Computed values

NaGe3P3 in Pmc21, (011) facet, Ge termination above Na, from the bulk band edges by HSE -> ionization potential 4.81 eV
luzonite-type InGa3P4, (210) facet, P termination above InGa, from the bulk band edges by HSE -> ionization potential 5.17 eV
BaTi2O5 in C2, (100) facet, O termination above TiO, from the bulk band edges by r²SCAN -> ionization potential 6.15 eV
AgInGa4Te8 in C2, (100) facet, Te (out of GaTe2) termination above GaTe (out of GaTe2) and Te, from the bulk band edges by HSE -> ionization potential 5.53 eV